First-principles data

At the PET-OMAD-S (machine-learned potential) level, Ta₂SnTe₆ (tantalum tin telluride) [C2/m] (remark: doubtful: it includes the strain energy of another functional's geometry) shows a ΔEf of -0.27 eV per atom. At the GGA-PBEsol level, the (010) surface plane of MnOF₂ [P2₁/c] (9.8 Å slab) shows a surface formation energy of 0.20 J m-2.